DFT results

| Crystal | Symmetry | Case | Functional | Remark | Result |
|---|---|---|---|---|---|
| amorphous-phase AlOF | - | ligand transfer F* + CCl4 → Cl* + CFCl3, which hands Cl to a top Al atom (originally bonded to 4 F and 2 O), simulation cell with a 1.39 nm² cross-section parallel to the surface | rev-vdW-DF2//r2SCAN+rVV10 | not checked against measurements; includes a rearrangement after desorption; one site of one small amorphous model; the starting site has a lower form | ΔE_des of the gaseous product -0.57 eV |
| the gas-phase dissociative ionization e⁻ + IrCp(CO)(NCMe) → IrCp(NCMe) + CO⁺ + 2 e⁻ | - | NCMe: acetonitrile | r2SCAN-D4//ωB97X-D3(BJ) | not checked against measurements | thermochemical threshold at 0 K 15.82 eV |
| Ta diffusion along the symmetrical [1-10] tilt boundary (Σ = 3, (111) boundary plane) in body-centred cubic Mo | - | - | r2SCAN meta-GGA | this method missed its lab check | excess energy of Ta on a substitutional site over the most favorable Ta configuration there 0.00 eV; excess energy of the Ta_Mo–V_Mo defect complex over the most favorable Ta state there 0.90 eV; excess energy of interstitial or interstitialcy Ta over the most favorable Ta state there 0.92 eV |
| bond-breaking step RuCl4* → RuCl3* + Cl* on hydrogen-precovered ruthenium (0001), 11.8 H nm⁻² | - | 1.02 nm² of surface per periodic cell | harmonic transition-state theory on RPBE//rev-vdW-DF2 | may be too fast, as any rise to the separated fragments isn't counted | log10 of the rate constant of the forward reaction in s⁻¹ at 200 °C 12.0; log10 of the rate constant of the forward reaction in s⁻¹ at 300 °C 12.2; log10 of the rate constant of the forward reaction in s⁻¹ at 400 °C 12.3; log10 of the unblocked reaction probability per gas-surface encounter at 300 °C (no blocking by the layer) 0.0 |
| (-111)-oriented monoclinic ZrO2 after surface hydroxylation (4.5 × 10¹⁴ OH/cm² in bridging sites) | - | intact adsorbed (3-aminopropyl)triethoxysilane, θ = 0.75 nm⁻² | r2SCAN on r2SCAN+rVV10 geometries | a bond of the surface opens | E_vac(with adsorbate) − E_vac(without adsorbate) -0.90 eV |
| amorphous indium titanium oxide (In:Ti = 5:1 in atomic ratio) with interstitial hydrogen | - | number of atoms: 155, sample index: 1 | r2SCAN + transition-state theory | a learned potential made the glass; the activation energy is too high, to judge by measurements on In-Ga-Zn oxides | log D (base 10, D in cm²/s) for the +1 charge state at 100 °C -18.3; log D (base 10, D in cm²/s) for the +1 charge state at 200 °C -14.6; log D (base 10, D in cm²/s) for the +1 charge state at 300 °C -12.2; log D (base 10, D in cm²/s) for the +1 charge state at 400 °C -10.6 |
| amorphous In2O3 | - | one He atom, at one cell's lowest site, centred 2.28 Å from the nearest atom of the undisturbed glass, closest contact He to In 2.36 Å | r2SCAN on r2SCAN+rVV10 geometries | not checked against measurements; a learned potential made the glass | insertion energy (from the gas phase, negative when bound) 0.52 eV |
| a-In-Zn-O (cation ratio In:Zn = 2:1) | - | O atom (neighbours Zn at 2.06 Å (which has 4 O), In at 2.17 Å (5 O), In at 2.18 Å (6 O), In at 2.18 Å (5 O); 3.25 Å from the defect) at an O vacancy (charge 0; the missing O was bonded to 3 In and 1 Zn; nearest metals In at 1.6 Å, Zn at 1.8 Å, In at 2.0 Å, In at 2.9 Å and In at 3.7 Å), spectrum broadened by 1 eV, photon energies calibrated using the experimental ZnO peak | LAK with a full core hole on r2SCAN geometries | not checked against measurements; a learned potential made the glass; includes a lasting rearrangement of the glass | O K-edge σ_abs at peak 1 of 2 0.76 Mb; σ_abs at O K-edge peak 2 of 2 0.96 Mb |
| m-HfO2 | - | F_i–Ti_Hf center, charge -2, spin 1/2, about C1 symmetry, nucleus: O with 1 Ti at 1.97 Å and 2 Hf at 2.05 to 2.08 Å, 1.97 Å from the atom with the most spin | r2SCAN on HSE06 geometries | - | eQV_zz/h at the ¹⁷O nucleus -1.17 MHz; net spin within the atom's Voronoi cell -0.005 electrons |
| AlH2I adsorbed on Al-terminated NiAl(100) | - | - | r2SCAN+rVV10//rev-vdW-DF2 | the same calculation in rev-vdW-DF2 missed its lab check on binding energies | harmonic free energy of adsorption at 10 Pa and 200 °C -1.82 eV; harmonic free energy of adsorption at 10 Pa and 300 °C -1.55 eV; harmonic free energy of adsorption at 10 Pa and 400 °C -1.29 eV |
| diamond-cubic Ge | Fd-3m | interstitial Cr, at the measured lattice, charge +1, spin 5/2, about Td symmetry, nucleus: Ge with 4 Ge at 2.45 to 2.51 Å and 1 Cr at 2.86 Å, 2.86 Å from the atom with the most spin, mean of 6 alike | PBEsol on HSE06 geometries | the isotropic part lacks core polarization | ⁷³Ge isotropic HF parameter a -1.45 MHz; anisotropic ⁷³Ge hyperfine coupling constant b (A∥ = a + 2b) -0.63 MHz |
| Rh-site Nb at the [1-10] symmetric tilt Σ3 (112) grain boundary in CsCl-type RhAl | - | on the most open Rh site of the GB, 1 solute/0.87 nm² | r2SCAN meta-GGA | not checked against measurements | solute binding energy relative to a substitutional site in bulk RhAl, negative if bound -0.96 eV |
| wurtzite AlN | P63mc | B on Al's site next to a vacancy of N, charge +2, Cs symmetry, atom: the defect's B, with 3 N as neighbours | r2SCAN meta-GGA | - | maximum eigenvalue of the atom's 3×3 on-site Hessian block (all other atoms frozen) 27.0 eV/Å²; self-force constant along the middle principal axis with the rest of the lattice frozen 26.5 eV/Å²; minimum principal value of the onsite force-constant tensor Φ_ii (all other atoms clamped) 17.6 eV/Å² |
| C-type Y2O3 | - | point defect Sc_Y, charge 0, on the Y site with 6 O at 2.28 Å, atom: O with 1 Sc at 2.18 Å and 3 Y at 2.26 to 2.33 Å, 2.2 Å from the defect | PBEsol ΔSCF on r2SCAN geometries | such values missed their lab check | O 1s binding energy shift with respect to the pristine bulk -0.06 eV |
| AlRu | Pm-3m | point defect Be_Ru | r2SCAN meta-GGA | not checked against measurements | dissolution energy of Be with elemental bulk Be and Ru as reference states 0.77 eV |
| amorphous InGaZnO_x (In/Ga/Zn molar ratio 3/1/2) | - | Ga atom (with a share of the trapped electrons; neighbours O at 1.88, 1.90 and 1.93 Å; nearest metal Zn at 2.41 Å; 2.97 Å from the defect) at interstitial H (charge -1; as a hydroxyl; nearest metals Ga at 2.3 Å, In at 2.6 Å, In at 2.8 Å, In at 2.8 Å and Ga at 3.0 Å) | LAK on r2SCAN geometries | such values missed their lab check; a learned potential made the glass; it may ionize in a larger cell; metals trap two of the electrons, and in HSE06 such forms are almost never as stable as charge +1; the sign means little, as η is near 1 | ⁷¹Ga NMR quadrupolar coupling parameter C_Q 11.5 MHz; η_Q 0.78 |